Calculated properties

Q: What does GGA-PBEsol give for the band of the torsion of OH bonded to Hf (mixed with the motion of the slab's own bonds; one mode per cell) at the reacting site before the step O-H* + MoO2Cl2 → O-MoO2Cl* + HCl on hydroxylated m-HfO$_2$(-111) surface (OH coverage: 2.3 nm⁻² terminal, 2.3 nm⁻² bridging) (slab model with a cell area of 1.3 nm²) (remark: such values missed their lab check in r2SCAN+rVV10; less sure, as it couples to atoms that were held)?
A: The harmonic vibrational wavenumber ν̃ is 553 cm⁻¹.

Task: estimate the r²SCAN+rVV10 result for the band of the torsion of CH3 bonded to three Ru (one mode per cell) at the reacting site before the step Me* + H* → CH4 (earlier: CH4 dissociates at a bond to H) on pristine Ru(0001) slab (slab model with a cell area of 1.0 nm²) (remark: such values missed their lab check in r2SCAN+rVV10).
Answer: harmonic vibrational wavenumber ν̃ 482 cm⁻¹ and harmonic frequency with H replaced by D 343 cm⁻¹

Q: What does RPBE at r²SCAN's lattice give for H in an interstitial position adjacent to substitutional Sc on the Hf site in HfZrO$_4$ in Pc (polar orthorhombic phase, Hf and Zr in alternate (001) planes, charge 0, C1 symmetry, local vibrational mode: the highest of 3, mainly a stretch of O-H)?
A: The ω$_{harm}$ is 3530 cm⁻¹.

Task: estimate the r²SCAN+rVV10 result for a gain peak (mostly the bend of NH bonded to two Si; the higher in wavenumber of 2 such) in the infrared difference spectrum (after less before, reacting groups only, field normal to the surface, 20 cm-1 line width) of the step N-H* + Si(nPr)Cl3 → N-Si(nPr)Cl2* + HCl on β-Si3N4(0001) with 6.0 NH2 and 6.0 NH per nm² (1.5 nm² cell) (remark: such values missed their lab check in r2SCAN+rVV10; the product may have lower forms).
Answer: harmonic vibrational wavenumber ν̃ 1297 cm⁻¹

Task: estimate the r²SCAN+rVV10 result for a gain peak (mostly the antisymmetric Si-O stretch of O bonded to two Si) in the infrared difference spectrum (after less before, reacting groups only, field normal to the surface, 20 cm-1 line width) of the step O-H* + SiCl4 → O-SiCl3* + HCl on amorphous SiO2 with 4.1 OH per nm² (1.5 nm² cell) (remark: such values missed their lab check in r2SCAN+rVV10; one small patch, and a learned potential made the glass; the product may have lower forms).
Answer: harmonic vibrational wavenumber ν̃ 1162 cm⁻¹

Task: estimate the GGA-PBEsol result for the band of the skeletal bend at N bonded to two C and Hf (mixed with the skeletal bend at Hf bonded to three N and Si; Hf-N stretch of N bonded to two C and Hf; the lower in wavenumber of 2 such; one mode per cell) at the reacting site after the step Si-H* + Hf(NEtMe)4 → Si-Hf(NEtMe)3* + HNEtMe on Si(100)-(2×1) with the dangling bond of each dimer atom saturated by H (slab model with a cell area of 1.2 nm²) (remark: the product may have lower forms).
Answer: harmonic vibrational wavenumber ν̃ 380 cm⁻¹

Q: What does RPBE at r²SCAN's lattice give for H in an interstitial position adjacent to substitutional Li on the Zn site in ZnO (charge 0, C3v symmetry, local vibrational mode: the 2nd highest of 5, a bend or wag of H across its bond to O, 2-fold degenerate)?
A: The ω$_{harm}$ is 690 cm⁻¹.

Q: What does r²SCAN+rVV10 give for the band of the Si-H stretch of SiH bonded to Ge (mixed with the Ge-H stretch of GeH bonded to three Ge; one mode per cell) at the reacting site after the step SiH3* → SiH* + H2(g) (at two bonded surface atoms (Ge-SiH3 and Ge-H)) on otherwise H-covered Ge(110) (1.4 nm² cell) (remark: the product may have lower forms)?
A: The harmonic vibrational wavenumber ν̃ is 2070 cm⁻¹, the anharmonic wavenumber ν̃_anh (Morse approximation) is 1991 cm⁻¹ and the harmonic frequency with H replaced by D is 1480 cm⁻¹.

Task: estimate the r2SCAN meta-GGA result for substitutional N on the C site adjacent to substitutional Mg on the Si site in 4H-SiC in P6$_3$mc (4H polytype, charge -1, Cs symmetry, local vibrational mode: the highest of 2, in a phonon gap) (remark: its lab check passed, but had no case like this).
Answer: ω$_{harm}$ 715 cm⁻¹ and harmonic wavenumber after ¹⁴N → ¹⁵N isotopic substitution at the defect N atom 701 cm⁻¹

Q: What does r²SCAN+rVV10 give for the band of the bend of SiH bonded to three Ge (2 modes per cell) at the reacting site after the step Si-H* + Hf(NMe2)4 → Si-Hf(NMe2)3* + HNMe2 on H/Si$_{0.5}$Ge$_{0.5}$(100)-(2×1) with two H per dimer (one on each atom) (slab model with a cell area of 1.2 nm²) (remark: one random arrangement of the alloy; the product may have lower forms)?
A: The intensity-weighted average harmonic wavenumber is 610 cm⁻¹ and the harmonic frequency with H replaced by D is 453 cm⁻¹.

Q: What does RPBE at r²SCAN's lattice give for H in an interstitial position adjacent to a Sn monovacancy in rutile SnO$_2$ in P4$_2$/mnm (charge -3, C1 but nearly Cs symmetry, local vibrational mode: the highest of 3 found about its light atoms, mainly a stretch of O-H) (remark: further local modes may be missing)?
A: The ω$_{harm}$ is 3444 cm⁻¹.

Q: What does PBEsol at r²SCAN's lattice give for interstitial H next to interstitial H in beta-Ga2O3 in C2/m (charge 0, Cs symmetry, local vibrational mode: the highest of 4, mainly a stretch of H-H) (remark: the structure may be metastable in r2SCAN)?
A: The ω$_{harm}$ is 4081 cm⁻¹.

Q: What does HSE06 at r²SCAN's lattice give for substitutional N on the O site adjacent to substitutional Ge on the Zr site in monoclinic ZrO$_2$ in P2$_1$/c (charge +3, at a 3-fold site of O, C1 symmetry, local vibrational mode: the only one) (remark: its lab check passed, but had no case like this)?
A: The ω$_{harm}$ is 1059 cm⁻¹.

Q: What does RPBE at r²SCAN's lattice give for H in an interstitial position adjacent to an Al monovacancy in sapphire (Al$_2$O$_3$) (charge -2, C1 symmetry, local vibrational mode: the 2nd highest of 3, a bend or wag of H across its bond to O)?
A: The ω$_{harm}$ is 1049 cm⁻¹.

Task: estimate the ωB97X-D3(BJ) result for gaseous RuBr2⁺ (quartet, cation of: ruthenium dibromide) (remark: a ground state's spin is unsure).
Answer: harmonic frequency ω_1 (of 3 modes, lowest first) 79 cm⁻¹, harmonic frequency ω_2 (of 3 modes, lowest first) 337 cm⁻¹ and harmonic frequency ω_3 (of 3 modes, lowest first) 362 cm⁻¹

Task: estimate the r2SCAN meta-GGA result for F on N's site next to interstitial H in wurtzite GaN in P63mc (charge +1, C1 symmetry, local vibrational mode: the 4th highest of 4, in a phonon gap) (remark: its lab check passed, but had no case like this).
Answer: ω$_{harm}$ 430 cm⁻¹ and wavenumber ν̃ in the harmonic approximation for ²H on the defect's H site 420 cm⁻¹

Task: estimate the r²SCAN+rVV10 result for the band of the O-H stretch of OH bonded to two In (3 modes per cell) on bixbyite In$_2$O$_3$(111) hydroxylated to 3.4 bridging OH groups per nm² (slab model with a cell area of 1.8 nm²) (remark: such values missed their lab check in r2SCAN+rVV10).
Answer: intensity-weighted average harmonic wavenumber 3802 cm⁻¹, anharmonic wavenumber ν̃_anh (Morse approximation) 3614 cm⁻¹ and harmonic frequency with H replaced by D 2768 cm⁻¹